Computed values

compound  symmetry  functional  theoretical widest gap near the Fermi level [eV]  theoretical gap between filled and empty levels [eV]  lab value
ordered In₀.₅Al₀.₅N  Pmn2₁  PBEsol  1.051  1.051  In0.5Al0.5N (alloy, wurtzite, P63mc): optical gap = 2.56 eV (film, sputtered on sapphire, degenerate n-type 10^20-10^21 cm-3, Burstein-Moss shifted)